Computed values

Within r²SCAN, Sr4SnTe5 (I4/mmm, no. 139) (ε_[001] = +0.75%, uniaxial) (remark: doubtful) is found to have a mean electronic dielectric constant ε∞ of 9.042 and a zero-frequency electronic refractive index (directional average) of 3.007.
BaSrGa4O8 (P-31m, no. 162) was studied in GGA-PBEsol, where its mean electronic dielectric constant ε∞ equals 3.552, its zero-frequency electronic refractive index (directional average) equals 1.885 and its birefringence (ne − no) equals -0.070.
SrCu2SiS4 (I-42m) (+1.2% biaxial strain in the (001) plane) was studied in SOGGA (remark: doubtful), where its mean electronic dielectric constant ε∞ equals 7.322 and its zero-frequency electronic refractive index (directional average) equals 2.706.
Sr2AuAs (R3m, no. 160) was studied in AK13, where its mean electronic dielectric constant ε∞ equals 6.816 and its zero-frequency electronic refractive index (directional average) equals 2.611.
Within r²SCAN, Zr3Si4C7 (R3m, no. 160) (remark: doubtful) is found to have a mean electronic dielectric constant ε∞ of 12.15 and a zero-frequency electronic refractive index (directional average) of 3.486.
LuScCu2O4 (P-3m1) was studied in LDA+U, where its mean electronic dielectric constant ε∞ equals 4.863, its zero-frequency electronic refractive index (directional average) equals 2.205 and its birefringence (ne − no) equals -0.100.
Na2CdSSe (Cm, no. 8) was studied in r²SCAN, where its mean electronic dielectric constant ε∞ equals 4.917 and its zero-frequency electronic refractive index (directional average) equals 2.217.
Within r2SCAN+D3(BJ), Sr2GaBiO6 (C2/m, no. 12) (same cell size and shape as Sr2AuBiO6) (remark: doubtful) is found to have a mean electronic dielectric constant ε∞ of 4.493 and a zero-frequency electronic refractive index (directional average) of 2.120.
SnC (P3m1, no. 156) ((0001) biaxial strain, ε = +2.4%) was studied in r²SCAN (remark: doubtful), where its mean electronic dielectric constant ε∞ equals 10.05 and its zero-frequency electronic refractive index (directional average) equals 3.170.
Within r2SCAN+D3(BJ), Lu3InC2F4 (Cm, no. 8) is found to have a mean electronic dielectric constant ε∞ of 5.824 and a zero-frequency electronic refractive index (directional average) of 2.413.
Within GGA-PBEsol, ordered CdAs0.75P1.25 (P2, no. 3) (remark: doubtful) is found to have a mean electronic dielectric constant ε∞ of 13.19 and a zero-frequency electronic refractive index (directional average) of 3.632.
InHfF5 (Imm2, no. 44) was studied in GGA-PBEsol, where its mean electronic dielectric constant ε∞ equals 2.491 and its zero-frequency electronic refractive index (directional average) equals 1.578.
Within r2SCAN+D3(BJ)-ATM, InGa2Al3As6 (P3m1, no. 156) (remark: doubtful) is found to have a mean electronic dielectric constant ε∞ of 9.634 and a zero-frequency electronic refractive index (directional average) of 3.104.
Within r²SCAN, BaAl2SiSe6 (P1, no. 1) is found to have a mean electronic dielectric constant ε∞ of 5.450 and a zero-frequency electronic refractive index (directional average) of 2.335.
Within r2SCAN+D3(BJ)-ATM, CaSnO3 (R-3, no. 148) ((0001) biaxial strain, ε = +2%) is found to have a mean electronic dielectric constant ε∞ of 3.647, a zero-frequency electronic refractive index (directional average) of 1.910 and a birefringence (ne − no) of -0.110.
Within GGA-PBEsol, Rb2InBiI6 (R3, no. 146) (remark: doubtful) is found to have a mean electronic dielectric constant ε∞ of 7.374 and a zero-frequency electronic refractive index (directional average) of 2.716.